{"compound": "Cu2MgSiS4", "space_group": "I-42m", "method": "r2SCAN", "strongest infrared line [cm-1]": 488, "strongest infrared line's intensity [km/mol]": 883, "total infrared intensity [km/mol]": 2601, "highest polar longitudinal frequency [cm-1]": 543}
{"compound": "ScVO4", "space_group": "P2/c", "system": "holes", "method": "r2SCAN with spin–orbit coupling", "highest power factor over relaxation time (300 K) [×10¹⁰ W/(m K² s)]": 11, "highest power factor over relaxation time (600 K) [×10¹⁰ W/(m K² s)]": 27, "highest power factor over relaxation time (900 K) [×10¹⁰ W/(m K² s)]": 41}
{"compound": "Ag2VO2(AsO4)", "space_group": "P-1", "method": "r2SCAN with spin–orbit coupling", "remark": "The undoped crystal's own electrons and holes change the coefficient by 10 μV/K or more up to 10¹⁸ per cm³ at 900 K, and the second set's often at heavier doping and lower temperature too. Those values hang on the gap, and on giving electrons and holes the same relaxation time. r2SCAN usually makes a gap too narrow. HSE06 gives these bands a gap of 2.88 eV; The holes are so heavy that they may hop rather than move in bands, which the calculation assumes", "undoped Seebeck coefficient (best conducting, 900 K) [μV/K]": -820, "undoped Seebeck coefficient (second, 900 K) [μV/K]": 67, "undoped Seebeck coefficient (third, 900 K) [μV/K]": 346}
{"compound": "SrPbSiO4", "space_group": "P2_12_12_1", "method": "HSE06", "electronic permittivity": 3.70, "refractive index": 1.92, "birefringence": 0.031, "reflectance below the gap": 0.100, "electronic polarisability [Å³ per formula unit]": 11.6}